GGA-PBEsol run on ordered CdS0.4Se0.4Te0.2 [I-4m2] finished: ΔE_f = -0.55 eV/atom
optB88-vdW run on Mn2CoNi9 [P-3m1] (remark: doubtful: it includes the strain energy of another functional's geometry) finished: ΔE_f = -0.06 eV/atom
BEEF-vdW run on LaScPt2 [Amm2] finished: ΔE_f = -1.10 eV/atom
GGA-PBEsol run on Mg3NP [Pm-3m] finished: ΔE_f = -0.78 eV/atom
WC run on KIn2Cu3P2 [R-3m] (remark: doubtful: it includes the strain energy of another functional's geometry) finished: ΔE_f = -0.03 eV/atom
DFT-LDA run on CsZnInBr5Cl [P1] (remark: doubtful: it includes the strain energy of another functional's geometry) finished: ΔE_f = -1.33 eV/atom
HSE06 hybrid DFT run on Zr2WSi2 [P4/mbm] (remark: doubtful: it includes the strain energy of another functional's geometry) finished: ΔE_f = -0.83 eV/atom
PET-OMat-S (machine-learned potential) run on ordered GaAs0.8P0.2 [Imm2] finished: ΔE_f = -0.35 eV/atom
optB88-vdW run on Y5N4 [R-3m] (remark: doubtful: it includes the strain energy of another functional's geometry) finished: ΔE_f = -1.82 eV/atom
r2SCAN meta-GGA run on AgMnSe2 [I-42d] (remark: not the ground state) finished: ΔE_f = -0.43 eV/atom
rVV10 run on CaAuO2 [C2/m] finished: ΔE_f = -1.76 eV/atom
optPBE-vdW run on CaPtFeSi2 [I-4m2] finished: ΔE_f = -0.70 eV/atom
r2SCAN meta-GGA run on MnCu2SiS4 [Pmn21] finished: ΔE_f = -0.74 eV/atom
r2SCAN+D3(BJ) run on Rb2Sc2F4BrCl3 [I4mm] finished: ΔE_f = -3.22 eV/atom
OFR2 run on ordered GeS1.5Te0.5 [Pmn21] (remark: doubtful: it includes the strain energy of another functional's geometry) finished: ΔE_f = -0.13 eV/atom
r2SCAN meta-GGA run on NiCuGaAl [F-43m] finished: ΔE_f = -0.33 eV/atom